Simulation summary

With rev-vdW-DF2, we obtain for In3GaTe2Se2 (R3m) (-2.4% biaxial strain in the (0001) plane) a mean atomic volume of 30.6 Å^3/atom.
With MACE-MPA-0 (machine-learned potential), we obtain for Ag2SnSe2Te (#36) a Voigt–Reuss–Hill shear modulus of 9.72 GPa, an E_VRH of 26.80 GPa, a VRH Poisson's ratio of 0.379, an isotropic aggregate V_P of 2.979 km s⁻¹, a transverse sound velocity v_t of the polycrystalline aggregate of 1.315 km s⁻¹ and a Debye temperature from elastic wave velocities of 141.4 K.
Calculations on CrIr2 (Cm) with MACE-MPA-0 (machine-learned potential) yield a Voigt–Reuss–Hill shear modulus of 177.9 GPa, an E_VRH of 444.7 GPa, a VRH Poisson's ratio of 0.250, an isotropic aggregate V_P of 5.484 km s⁻¹, a transverse sound velocity v_t of the polycrystalline aggregate of 3.167 km s⁻¹ and a Debye temperature from elastic wave velocities of 438.3 K.
Calculations on Na4BaAs2 (#166) ((10-10)-plane biaxial strain: +3%, cell clamped out of plane) with DFT-HSE06 yield an electron effective mass of 0.11 m_e.
Calculations on MgPb2ZnS4 (#82) (P = 3 GPa) with DFT-HSE06 yield a computed energy gap of 1.95 eV.
Calculations on SrCo2O3 (#65) with DFT-r2SCAN (remark: doubtful) yield a net magnetization of 0.45 μB/atom.
With DFT-r2SCAN, we obtain for NaBiSn2O6 (C2/m) an electron effective mass of 0.63 m_e.
With HSE06+D3, we obtain for Si2S3Se (#2) (P-1-ordered, unlike-pair fraction 50%) a D_calc of 2.354 g cm⁻³, a ⟨d_NN⟩ of 2.150 Å, a lattice parameter a of 6.502 Å, a b of 6.540 Å and a unit-cell parameter c of 7.948 Å.